With r2SCAN meta-GGA, we obtain for a (110) slab of Sn$_{3}$Au$_{3}$Ca in P2$_{1}$/m (8.0 Å thin film) an E$_{vac}$ − E$_{F}$ of 4.0 eV.

With DFT (PBEsol), we obtain for a (001) film of YS (about 11 Å thick) an E$_{vac}$ − E$_{F}$ of 2.5 eV.

With v2-sregTM, we obtain for the (001) surface of Au2SnBi in Pmmn (7.8 Å film) an E$_{vac}$ − E$_{F}$ of 4.3 eV.

Calculations on a (010) slab of AlIn$_{2}$F$_{6}$ in C2/m (14.5 Å thin film) with DFT (PBEsol) (remark: doubtful) yield an E$_{vac}$ − E$_{F}$ of 5.7 eV.